First-principles data

- (11-20) Zr6NiGa2 surface in P-62m: RPBE RPBE adsorption energy of O -3.357 eV
- Zn2Sn2As3N in C2, (001) surface: DFT (r2SCAN) ionisation energy 5.02 eV
- PbS3 in P21/m: optB86b-vdW magnetization M 0.00 μB/atom
- Sc3Pd4In in Im-3m: DFT (r2SCAN) cell volume per atom 17.7 Å^3/atom